Calculated properties

With r2SCAN, we obtain for Y5Pt2Bi (I4/mcm) a nearest-neighbour bond length d(Y–Pt) of 2.94 Å and a nearest-neighbour bond length d(Y–Bi) of 3.35 Å.
Calculations on BaHgSnSe4 (Ama2) with r²SCAN+rVV10 yield a nearest-neighbour bond length d(Sn–Se) of 2.49 Å, a nearest-neighbour bond length d(Hg–Se) of 2.56 Å and a nearest-neighbour bond length d(Ba–Se) of 3.33 Å.
Calculations on V5Mo2Cr (Pbam) with r2SCAN yield a nearest-neighbour bond length d(V–Mo) of 2.50 Å, a nearest-neighbour bond length d(V–Cr) of 2.52 Å and a shortest V–V distance of 2.52 Å.
With r2SCAN, we obtain for Sr2TaNbO6 (#225) a nearest-neighbour bond length d(Ta–O) of 2.00 Å, a nearest-neighbour bond length d(Nb–O) of 2.03 Å and a nearest-neighbour bond length d(Sr–O) of 2.85 Å.
Calculations on Sr6Lu2Al4O15 (#5) with r2SCAN yield a nearest-neighbour bond length d(Al–O) of 1.73 Å, a nearest-neighbour bond length d(Lu–O) of 2.17 Å and a nearest-neighbour bond length d(Sr–O) of 2.36 Å.
Calculations on Sc2Ir6P (#225) with r2SCAN yield a nearest-neighbour bond length d(Ir–P) of 2.20 Å and a nearest-neighbour bond length d(Sc–Ir) of 2.91 Å.
With r²SCAN+rVV10, we obtain for C7H14N2O4 (#2) a nearest-neighbour bond length d(H–O) of 0.97 Å, a nearest-neighbour bond length d(C–H) of 1.08 Å, a nearest-neighbour bond length d(C–O) of 1.25 Å and a nearest-neighbour bond length d(C–N) of 1.33 Å.
With r2SCAN, we obtain for Y5Hf (#65) a nearest-neighbour bond length d(Y–Hf) of 3.43 Å and a shortest Y–Y distance of 3.44 Å.
With r2SCAN, we obtain for MgCoSn4 (#140) a nearest-neighbour bond length d(Co–Sn) of 2.81 Å and a nearest-neighbour bond length d(Mg–Co) of 2.93 Å.
Calculations on K4CdAsP (#160) with r²SCAN+rVV10 yield a nearest-neighbour bond length d(Cd–P) of 2.39 Å, a nearest-neighbour bond length d(Cd–As) of 2.48 Å, a nearest-neighbour bond length d(K–P) of 3.22 Å and a nearest-neighbour bond length d(K–As) of 3.28 Å.
Calculations on Ag5SbS6 (#12) with r2SCAN yield a nearest-neighbour bond length d(Ag–S) of 2.54 Å and a nearest-neighbour bond length d(Sb–S) of 2.54 Å.
With r²SCAN+rVV10, we obtain for PdC6N4H8Cl2 (P-1) a nearest-neighbour bond length d(N–H) of 1.02 Å, a nearest-neighbour bond length d(C–H) of 1.08 Å, a nearest-neighbour bond length d(C–N) of 1.34 Å, a nearest-neighbour bond length d(Pd–N) of 2.02 Å and a nearest-neighbour bond length d(Pd–Cl) of 2.32 Å.
Calculations on FeCmO3 (Pnma) with r²SCAN+U yield a nearest-neighbour bond length d(Fe–O) of 2.01 Å and a minimum Cm–O interatomic distance of 2.32 Å.
With r2SCAN, we obtain for VRuRh (#156) a nearest-neighbour bond length d(V–Rh) of 2.43 Å, a nearest-neighbour bond length d(V–Ru) of 2.43 Å and a nearest-neighbour bond length d(Ru–Rh) of 2.63 Å.
With r2SCAN, we obtain for NiRh4Zn5 (#123) a nearest-neighbour bond length d(Ni–Zn) of 2.50 Å and a nearest-neighbour bond length d(Rh–Zn) of 2.56 Å.
Calculations on Ga(IO3)3 (gallium(III) iodate) (#173) with r2SCAN yield a nearest-neighbour bond length d(I–O) of 1.79 Å and a nearest-neighbour bond length d(Ga–O) of 1.97 Å.
With r2SCAN, we obtain for Mg3Rh2 (#127) a nearest-neighbour bond length d(Mg–Rh) of 2.63 Å.
With r2SCAN, we obtain for ScTaAl2 (#47) a shortest Al–Al distance of 2.73 Å, a nearest-neighbour bond length d(Ta–Al) of 2.86 Å and a shortest Sc–Sc distance of 2.92 Å.
With r2SCAN, we obtain for ZrCo2B2 (#139) a shortest B–B distance of 2.04 Å, a nearest-neighbour bond length d(Co–B) of 2.06 Å and a nearest-neighbour bond length d(Zr–B) of 2.65 Å.
With r2SCAN, we obtain for Sr3Ir2Ge2 (#57) a nearest-neighbour bond length d(Ir–Ge) of 2.54 Å, a nearest-neighbour bond length d(Sr–Ir) of 3.04 Å and a nearest-neighbour bond length d(Sr–Ge) of 3.06 Å.
Calculations on CuN4O10 (#11) with r²SCAN+U+rVV10 yield a nearest-neighbour bond length d(N–O) of 1.09 Å and a nearest-neighbour bond length d(Cu–O) of 1.96 Å.
With r2SCAN, we obtain for HfTiMnRh (P4mm) a nearest-neighbour bond length d(Ti–Mn) of 2.59 Å, a nearest-neighbour bond length d(Hf–Mn) of 2.70 Å and a nearest-neighbour bond length d(Ti–Rh) of 2.71 Å.
With r²SCAN+rVV10, we obtain for KNaReCl6 (P-31c) a nearest-neighbour bond length d(Re–Cl) of 2.37 Å, a nearest-neighbour bond length d(Na–Cl) of 2.76 Å and a nearest-neighbour bond length d(K–Cl) of 3.07 Å.
Calculations on Na2MgSi5O12 pyroxene with r2SCAN yield a nearest-neighbour bond length d(Si–O) of 1.57 Å, a nearest-neighbour bond length d(Mg–O) of 1.99 Å and a nearest-neighbour bond length d(Na–O) of 2.33 Å.